1. amorphous In-Ga mixed oxide with a molar In-to-Ga ratio of 1:5, O atom (neighbours Ga at 1.88 Å (which has 4 O), Ga at 1.93 Å (5 O), Ga at 1.95 Å (5 O); 2.73 Å from the defect) at an O vacancy holding two H (charge 0; as two H on metals; the missing O was bonded to 1 In and 2 Ga; nearest metals Ga at 1.6 Å, Ga at 2.1 Å, In at 2.4 Å, Ga at 3.2 Å and Ga at 3.6 Å): r²SCAN (remark: not checked against measurements; a learned potential made the glass; with the core hole its sign may differ) ΔEB(O 1s, initial state) with respect to the pristine-film O average -0.57 eV, defect-induced initial-state shift in the O 1s binding energy of the same atom 0.10 eV